With a mean-field microkinetic model on rev-vdW-DF2 (worse than guessing on published processes), we obtain for Pt(acac)2-based thermal ALD of platinum on platinum (111) with HCOOH as the reactant gas (doses: 10 Pa for 2 s then 100 Pa for 10 s, with 5 s purges, acac: acetylacetonate) (remark: this model missed its lab check; the model has no sink for the precursor's carbon, so any that stays limits growth; the precursor may go on decomposing, so the real window may end far lower; the film may be impure) a lower limit of the ALD temperature window (scanned from 50 to 400 °C) of 350 °C.